{"compound": "C16H12F2N2O", "space_group": "P-1", "method": "r²SCAN+rVV10 shifted to the HSE06 gap", "direct-transition absorption onset at α = 1 × 10⁴ cm⁻¹ [eV]": 2.96, "computed absorption edge offset above E_g [eV]": 0.07, "direct-transition absorption onset at α = 10 × 10⁴ cm⁻¹ [eV]": 3.98, "coefficient of direct absorption for 589 nm light [per μm]": 0.00, "ideal solar cell efficiency for a 0.5 μm thick absorber with direct absorption only [%]": 4.1}